Calculated properties

| Compound | Symmetry | System | Method | Remark | Result |
|---|---|---|---|---|---|
| amorphous Ga-Zn oxide (Ga:Zn = 1:1) | - | Zn atom (bonded to 4 O at 1.92 to 2.22 Å) (the lower in coupling of 2 such), defect-free, quenched sample 5 | HSE06 on r²SCAN geometries | such values missed their lab check; a learned potential made the glass | ⁶⁷Zn quadrupolar coupling constant C_Q 28.2 MHz |
| zircon-type ZrSiO4 | - | nearest-neighbor P_Si–Y_Zr pair, charge +1, spin 1/2, about Cs symmetry, nucleus: Zr with 8 O at 2.06 to 2.28 Å, 2.28 Å from the atom with the most spin | PBEsol on HSE06 geometries | - | ⁹¹Zr quadrupole coupling constant CQ -18.7 MHz; atomic spin population (Voronoi partitioning) -0.006 electrons |
| amorphous 2:3:1 indium-gallium-zinc oxide | - | Ga atom (neighbours O at 1.88, 1.91, 1.98 and 2.06 Å; H at 1.70 Å; nearest metal Ga at 3.25 Å; 1.7 Å from the defect) at interstitial H (charge -1; as H on metal; nearest metals Ga at 1.7 Å, In at 2.2 Å, Ga at 2.8 Å, Zn at 2.9 Å and In at 3.0 Å) | HSE06 on r²SCAN geometries | such values missed their lab check; a learned potential made the glass; usually not the lowest form at this charge; includes a lasting rearrangement of the glass | ⁷¹Ga QCC (C_Q) -17.6 MHz; quadrupolar asymmetry 0.41 |
| H2O2* → OOH* + H* on Mo(110) precovered with 4.5 N(CH3)2/nm² | - | 1.12 nm² surface supercell | r²SCAN+rVV10//rev-vdW-DF2 | the same calculation in rev-vdW-DF2 missed its lab check on clean surfaces' barriers; the path may rise further; only an estimate, as no saddle converged; further bonds break past the saddle | activation barrier relative to the adsorbed reactant 0.15 eV; reverse reaction barrier with respect to separately adsorbed products 0.51 eV; energy of the activated complex relative to the reactant in the gas phase -0.28 eV |
| Q³ α-cristobalite SiO2(101) surface (4.9 SiOH nm⁻²) | - | band of the torsion of OH bonded to Si (one mode per cell) at the reacting site after the step B-O-H* + HfCl4 → B-O-HfCl3* + HCl (earlier: BCl3 binds at O-H and loses Cl as HCl, then H2O replaces the grafted group's Cl with OH, releasing HCl (twice)), 1.6 nm² supercell | r²SCAN+rVV10 | the product may have lower forms | participation of the named motion in the band 68 % |
| HF-induced Si–H bond breaking in the silicon model cluster Si(SiH3)3–H in water | - | microsolvated by 2 extra waters, 1 mol/L etchant, associative route | LC-ωPBE-D3(BJ)/SMD//B3LYP-D4 | this method missed its lab check | ΔG‡(25 °C, largest rise from reactants or any earlier minimum) 141.6 kJ/mol; lg(k/s⁻¹) per bond from Eyring theory at 25 °C and c(etchant) = 1 mol/L -12.0 |
| NH3/NiAl(100) adlayer system with Al termination | - | 1.0 nm² surface supercell | harmonic free energies on r²SCAN+rVV10//rev-vdW-DF2 | not checked against measurements; rough, and ignores reactions | equilibrium coverage at 200 °C and 10 Pa NH3 3.0 per nm²; equilibrium coverage at 300 °C and 10 Pa NH3 1.0 per nm²; equilibrium coverage at 400 °C and 10 Pa NH3 0.0 per nm² |
| W vacancy near the amorphous HfO2/monolayer WSe2 interface | - | distance 3.2 Å from interface 1 into the WSe2 monolayer, site bonded to 6 Se atoms | HSE06+D3(BJ) | one site in one model; the carrier is trapped on other atoms nearby; not converged with the cell's size; this method missed its lab check | U_eff = E(q+1) + E(q−1) − 2E(q) at q = -2 0.36 eV |
| hydroxylated monoclinic ZrO2(-111), with 4.5 bridging OH per nm² | - | S atom (bonded to H and C, and to Zr of the surface; donating an H bond to O) of intact adsorbed HexSH, coverage 0.75 per nm² | PBEsol ΔSCF on r²SCAN+rVV10 geometries | its lab check passed, but had no case like this; at best metastable, as a reacted form is lower | S 2p3/2 core-level binding energy (CLBE, from the surface's pre-adsorption vacuum level, aligned to one measured peak) 168.25 eV |
| a free-standing (001) film of 6 cation layers cut from tetragonal (P42/nmc) Hf0.5Zr0.5O2 | - | indexed on a 3.6 × 3.6 × 5.2 Å cell, Hf and Zr in alternate planes, with 1 HF taken up on each face per 26 Å² cell | PBEsol on r²SCAN+rVV10 geometries | not checked against measurements; the film left that phase as it relaxed, and what it became depends on the search | slab energy in excess of the bulk crystal and free HF at 0 K, divided by the total area of both surfaces -0.172 J/m²; energy with respect to the bulk monoclinic (P21/c) phase and isolated HF at 0 K 60.7 meV per cation |
| monoclinic Ga2O3 | - | nearest-neighbor F_O–Fe_Ga pair, charge +1, spin 5/2, on the O site with 3 Ga at a mean 1.91 Å and the Ga site with 6 O at a mean 2.00 Å, about C1 symmetry, nucleus: Fe with 5 O at 1.93 to 2.10 Å and 1 F at 2.19 Å, part of the defect and with the most spin | DD-PBE0 on HSE06 geometries | transition-metal guests' couplings missed their lab check; the orbital term is left out, and may be large | ⁵⁷Fe isotropic HFC constant -20.2 MHz; anisotropic ⁵⁷Fe hyperfine coupling constant b (A∥ = a + 2b) 0.14 MHz |
| bare (10-10) β-Si3N4 | - | O atom (bonded to H and C, and to Si of the surface) of intact adsorbed EtOH, coverage 0.76 × 10¹⁴ cm⁻² | HSE06 ΔSCF on r²SCAN+rVV10 geometries | not checked against measurements; a bond of the surface opens | ΔEB O 1s relative to gas-phase EtOH O bonded to H and C 3.02 eV |
| amorphous Ta2O5 surface at a coverage of 4.7 OH per nm² | - | surface O atom (bonded to 2 Ta, and to Al of the adsorbate; 1.7 Å below the adsorbate-free surface's top heavy atom) beside the adsorbed product of the step O-AlMe(OiPr)* + H2O → O-Al(OH)(OiPr)* + CH4 (earlier: AlMe2(OiPr) monomer binds at O-H and loses Me as CH4), coverage 0.79 × 10¹⁴ cm⁻² | r²SCAN on r²SCAN+rVV10 geometries | one small patch, and a learned potential made the glass; the surface is metastable, as it has a lower form; the product may have lower forms | Q_Bader of O (ground state) -1.38 e; final-state Bader charge of O, including the core-hole charge -0.83 e |
| loss of one H atom from adsorbed CH3C(C)OH to the Ir(100) surface, leaving CH2C(C)OH* and H* | - | - | harmonic transition-state theory on RPBE//rev-vdW-DF2 | - | decadic logarithm of the forward rate coefficient in s⁻¹ at 200 °C 0.9; decadic logarithm of the forward rate coefficient in s⁻¹ at 300 °C 2.8; decadic logarithm of the forward rate coefficient in s⁻¹ at 400 °C 4.2; log10 of the site-normalized backward rate constant in s⁻¹ at unit coverages, 300 °C 5.0 |
| unpassivated (110) face of rutile-structured GeO2 | - | ordered monolayer of the carboxylic acid C13H26O2 (R-COOH → RCOO* + H*, R = dodecyl, H* on a surface anion) | BEEF-vdW on rev-vdW-DF2 geometries | this kind of calculation missed its lab check; sensitive to the slab's thickness; at one density or more, protons moved, so the layer isn't quite the equation's product | packing density with the lowest energy per molecule among 2.8, 3.74 and 4.2 3.74 molecules/nm² |
| wurtzite ZnO | - | nearest-neighbor Ga_Zn–V_O pair, overall spin moment 1 μB when the defect charge is +2, 0 μB when it is +1 | r2SCAN | one charge is never the lowest (negative U); the pair isn't bound at some charges; one charge would lose its carrier to a band; from an extrapolated curve; such values missed their lab check | relaxation energy in charge state +2, from the equilibrium geometry of charge state +1 0.83 eV; S (q = +2, from the q = +1 geometry) 54 |
| gaseous BH2(CO) | - | name: carbonyldihydridoboron | G0W0@ωB97X-D3(BJ)//ωB97X-D3(BJ) | not checked against measurements | binding energy of occupied level 1 counted down from the HOMO, degenerate levels counted once 9.0 eV; binding energy of occupied level 2 counted down from the HOMO, degenerate levels counted once 13.3 eV; binding energy of occupied level 3 counted down from the HOMO, degenerate levels counted once 14.8 eV; binding energy of occupied level 4 counted down from the HOMO, degenerate levels counted once 15.8 eV; binding energy of occupied level 5 counted down from the HOMO, degenerate levels counted once 16.5 eV; binding energy of occupied level 6 counted down from the HOMO, degenerate levels counted once 16.8 eV |
| monoclinic HfO2(001) film on an amorphous SiO2 substrate | - | Hf atom (bonded to 7 O at 2.02 to 2.31 Å; 6.5 Å from the defect's centre; 4.1 Å into the monoclinic HfO2 from the interface) at interstitial H (charge +1; 0.2 Å into the monoclinic HfO2 from the interface) in a stack | HSE06 ΔSCF | atoms' shifts narrowly missed their lab check; one small model of the interface; the frozen core made Hf's shifts 21% too large in test molecules | ΔEB(Hf 4f) relative to the same atom in the defect-free system 0.20 eV |
| monoclinic HfO2 | P21/c | C on O's site next to W on Hf's site, charge -2, spin 1, on the O site with 4 Hf at a mean 2.20 Å, about C1 symmetry | PBEsol on HSE06 geometries | - | total carbon spin population 0.11 electrons; total hafnium spin population 0.26 electrons; total oxygen spin population 0.43 electrons; total tungsten spin population 1.19 electrons |
| HI on Ru(0001) with 1.3 hfac nm⁻² preadsorbed | - | 1.59 nm² cell, hfac: hexafluoroacetylacetonate | rev-vdW-DF2 | - | minimum adsorbate–surface I–Ru distance 2.75 angstrom; I–H bond distance in the adsorbate 1.69 angstrom |
| a-InGaZnO4 (low density, 5.24 g/cc) | - | Ga atom (bonded to 4 O; 3.28 Å from the defect) at an O vacancy holding one H (charge -1; as H on metal; the missing O was bonded to 1 In, 1 Ga and 1 Zn; nearest metals Ga at 1.5 Å, Zn at 1.7 Å, In at 2.3 Å, Zn at 3.0 Å and Zn at 3.3 Å) | r2SCAN | not checked against measurements; a learned potential made the glass; it may ionize in a larger cell; metals trap two of the electrons, and in HSE06 such forms are almost never as stable as charge +1; without the cell's charged background, about 0.2 eV higher per unit of positive charge; with the core hole its sign may differ | Ga 1s binding energy shift without final-state effects, relative to the Ga average in the defect-free film -0.37 eV; Ga 1s binding energy shift in the initial-state approximation, relative to the same atom without the defect -0.08 eV |
| Hf-site Ga near the a-HfO2/a-In3GaZn2O8 interface | - | d = 1.9 Å from interface 1 into a-HfO2, local coordination 8 × O | HSE06 | one site in one model; this method missed its lab check | isotropic part of the 17O hyperfine tensor at the atom with the largest spin, charge state 0 -70.6 MHz |
| O diffusion along the coincidence interface of Ir(111) with TiN(001) | - | 16:11 surface unit cells, twist angle 4.3°, in-plane strain in TiN of 3.6% and 0.3% | PBEsol | the same calculation in r2SCAN missed its lab check; an idealized interface | energy penalty for substitutional occupancy by O relative to its most stable state there 0.00 eV; energy of O in the interstitial position above its ground-state configuration there 0.09 eV |
| amorphous InZnO_x (In/Zn = 1/1) | - | Zn atom (bonded to 3 O; to 4 O without the defect; 1.94 Å from the defect) at an O vacancy with one H 2.0 Å away (charge -1; as H on metal; the missing O was bonded to 1 In and 3 Zn; the metals nearest to the vacant site are In at 1.6 Å, Zn at 1.9 Å, Zn at 2.1 Å, Zn at 2.6 Å and Zn at 3.3 Å) | r2SCAN | such values missed their lab check; a learned potential made the glass; it may ionize in a larger cell; metals trap two of the electrons, and in HSE06 such forms are almost never as stable as charge +1 | ⁶⁷Zn quadrupolar coupling constant C_Q -30.1 MHz; quadrupolar asymmetry 0.83 |